First-principles data

| Crystal | Space group | System | Theory | Result |
|---|---|---|---|---|
| GaBP2 | I-42d | - | G0W0 with spin-orbit coupling | calculated band gap 1.78 eV |
| Ti6HgB8C | R3m | - | r2SCAN meta-GGA | V/N 10.0 A^3/atom |
| Cu2WSe4 | I-42m | temperature: 600, bands: hse06, carriers: holes, doping: 19 | AMSET without the carriers' screening of phonons (r2SCAN's bands fitted to HSE06's, with spin-orbit coupling) | Seebeck coefficient calculated with AMSET at 600 K and a hole concentration of 10¹⁹ cm⁻³ 469 μV K⁻¹; maximum p-type power factor at 600 K from AMSET 26.4 μW/(cm K²); AMSET best-axis power factor S²σ at optimal hole doping at 600 K 36.2 μW/(cm K²); ratio of the maximum p-type power factor along the best axis to the worst-axis power factor at the same carrier concentration (AMSET, 600 K) 4.9; figure of merit zT at 600 K and optimal hole doping, using an assumed value of κl 1.07 |
| ScS2 | C2/m | - | HSE06 hybrid DFT | calculated band gap 1.53 eV |
| Sr2CdBiAs | Cmc21 | - | self-consistent phonons (a learned potential corrected by r2SCAN+rVV10, on DFT's structure as the potential relaxed it when warm) | dynamical stabilization temperature (SCPH, r2SCAN-corrected potential) 0.0 K; SCPH anharmonicity σ at T = 300 K excluding zero-point fluctuations (interatomic potential corrected to the r2SCAN level) 0.23; lowest static phonon frequency among unit-cell-doubling modes at 300 K from SCPH using an r²SCAN-corrected interatomic potential 21 cm^-1; static ω(Γ) of the lowest optical branch at T = 300 K (SCPH, ML potential corrected to r2SCAN) 45 cm^-1; static frequency of the lowest zone-center optical phonon, if polar, at 300 K (SCPH, r2SCAN-corrected potential) 45 cm^-1; lowest static phonon frequency in the supercell at 300 K (SCPH, r2SCAN-corrected potential) 14 cm^-1 |
| ZnAs6 | Cm | (001) surface | r2SCAN meta-GGA | surface energy per unit area 0.40 J/m^2 |
| Gd2AsO2 | P-1 | - | r2SCAN meta-GGA | maximum magnetic moment on an individual atom 6.84 μB; magnetic polarization J 0.00 T; energy change from FM to the most stable non-FM ordering -7 meV per magnetic atom |
| Mg2FeGaAl2O8 | Imm2 | - | r2SCAN+U | total magnetic moment per atom 0.00 μB/atom |
| Mg3BiSb5 | I212121 | - | r2SCAN+rVV10 | bulk modulus B0 33 GPa |
| NaSnF3 | Pnma | - | r2SCAN meta-GGA | total magnetic moment per atom 0.00 μB/atom |
| CuAsS2 | R-3 | - | r2SCAN+rVV10 | total magnetic moment per atom 0.00 μB/atom |
| KNaGdScS4 | P21/m | - | HSE06 hybrid DFT | calculated band gap 2.79 eV |
| Li16Cu32GaGe3Si12 | Fmmm | - | r2SCAN meta-GGA | V/N 11.8 A^3/atom |
| CuMg4O5 | C2 | - | r2SCAN+U | V/N 9.4 A^3/atom |
| Sr3NdGe4O12 | Im-3m | - | r2SCAN+rVV10 | V/N 11.3 A^3/atom |
| (001) Ca3AgSn3 surface | C2/m | - | r2SCAN meta-GGA | surface energy per unit area 0.68 J/m^2 |